a-SiO2/largely crystalline HfO2 stack with a dipole layer of 75% Ce/25% V oxide by DFT (r2SCAN) (remark: a learned potential made the glass) -> threshold voltage shift -0.461 V, thickness added by the inserted layer 3.149 Å, energy per cation relative to the crystalline oxide 0.378 eV
substitutional Ge on the Si site at the NiSi(212)/Si(001) interface, impurity sheet density 1.69×10¹⁴ cm⁻² by hybrid DFT (HSE06) (remark: an idealized interface; the same calculation in r2SCAN failed its lab check) -> change in n-type Schottky barrier height (doped − undoped) -0.01 eV
orthorhombic NbB (010) on tetragonal HfO2 (001) by r2SCAN+rVV10 (remark: this method failed a lab check: work of separation) -> interface separation energy 2.58 J/m2
a-SiO2/largely crystalline HfO2 stack with a dipole layer of 50% C/50% Dy oxide by DFT (r2SCAN) (remark: a learned potential made the glass) -> threshold voltage shift -0.302 V, thickness added by the inserted layer 3.135 Å, energy per cation relative to the crystalline oxide -0.067 eV